According to r2SCAN meta-GGA, ordered Mn2FeSn0.5Si0.5 [P-4m2, tetragonal] has a formation energy of -0.08 eV atom⁻¹.

At the r2SCAN meta-GGA level, HoGa6 [P4/nbm] shows a formation energy of -0.34 eV atom⁻¹.

At the r2SCAN meta-GGA level, intermetallic LaAu3Al4 [P4/mmm, tetragonal] shows a formation energy of -0.70 eV atom⁻¹.

According to r²SCAN+U, lithium molybdenum oxide (Li5MoO5) [C2/m, monoclinic] has a formation energy of -2.17 eV atom⁻¹.

According to r2SCAN meta-GGA, intermetallic Ti3Co4Al [P4/mmm, tetragonal] has a formation energy of -0.49 eV atom⁻¹.

At the r2SCAN meta-GGA level, intermetallic ZrPdAl2 [Cmcm, orthorhombic] shows a formation energy of -0.76 eV atom⁻¹.

According to r2SCAN meta-GGA, Am2Hf2O7 [Fd-3m] has a formation energy of -3.60 eV atom⁻¹.

At the r2SCAN meta-GGA level, intermetallic WCo2Pt [I-4m2, tetragonal] shows a formation energy of -0.05 eV atom⁻¹.

According to r2SCAN meta-GGA, rubidium vanadium sulfide (RbV5S8) [Cm, monoclinic] has a formation energy of -1.30 eV atom⁻¹.

At the r2SCAN meta-GGA level, SrGaPaO5 [C2/c] shows a formation energy of -3.18 eV atom⁻¹.

According to r²SCAN+rVV10, Ba2GaSe4 [P21/c] has a formation energy of -1.69 eV atom⁻¹.

According to r²SCAN+U, lithium plutonium fluoride (LiPuF6) [R-3, rhombohedral] has a formation energy of -3.34 eV atom⁻¹.

According to r2SCAN meta-GGA, intermetallic Mg6RhAu2 [P-3m1, trigonal] has a formation energy of -0.40 eV atom⁻¹.

According to r2SCAN meta-GGA, Y3MgC4 [Immm] has a formation energy of -0.34 eV atom⁻¹.

According to r²SCAN+rVV10, tantalum vanadium sulfide (TaV2S6) [P-1, triclinic] has a formation energy of -1.12 eV atom⁻¹.

According to r2SCAN meta-GGA, Pd12InSb3 [P4/mmm] has a formation energy of -0.41 eV atom⁻¹.